Calculated properties

DFT (LDA) predicts that a (0001)-oriented surface of Ti-Zn compound TiZn6 (space group R-3m) (20.7 Å film) has a density of states N(E) averaged over approximately E_F ± 0.2 eV of 0.457 states/eV per atom. DFT-PBEsol predicts that a (110)-oriented surface of titanium ruthenium nickel germanide (Ti2RuNiGe2) (space group Pmn2_1) (9.7 Å film) has a density of states N(E) averaged over approximately E_F ± 0.2 eV of 0.734 states/eV per atom. DFT-HSE06 predicts that rubidium silver mercury telluride (RbAgHgTe2) (space group C2/m) has a theoretical min. direct gap of 0.886 eV and a hole effective mass (harmonic mean over directions) of 0.286 m_0. DFT-PBEsol predicts that a (110)-oriented surface of Zr-In compound Zr5In3 (space group Fmmm) (12.7 Å film) has a density of states N(E) averaged over approximately E_F ± 0.2 eV of 1.164 states/eV per atom. optB88-vdW predicts that a (010)-oriented surface of zirconium cobalt silicide (Zr2CoSi) (space group Pmc2_1) (5.3 Å film) has a theoretical energy band gap of 0.00 eV. DFT-PBEsol gives a (11-20)-oriented surface of Ag-Cu compound Ag6Cu (space group R-3) (11.2 Å film) a work function of 4.33 eV. WC gives Mg2Cd3S3Te2 (space group R3m) (remark: doubtful: it includes the strain energy of another functional's geometry) a ΔE_f of -0.74 eV/atom. DFT-r2SCAN gives a substitutional Pt impurity at the Rh site (4-fold site) in La-Rh-Cu-Al compound La2Rh3CuAl4 (space group P-4m2) (1 in 12) a ΔE_sub of -0.64 eV.